Computed values

Q: What does r²SCAN give for Ta substituting for Al at the coincidence interface of RuAl(110) with O-terminated α-quartz SiO2(0001) (most stable site, one solute atom per 1.26 nm², matched at 10:6 surface cells, rotated by 0°, SiO2 strained by 1.1% and -1%) (remark: an idealized interface, with no sites tried inside the SiO2; the partner has distorted; may not be fully relaxed; the host has moments that may be an artifact; the interface was relaxed in a higher electronic state)?
A: The shortest Ta-O distance from the solute is 1.93 Å, the shortest Ta-Ru distance from the solute is 2.48 Å, the Bader charge of the Ta solute is 1.84 e and the Voronoi volume of the Ta solute is 14.3 Å³.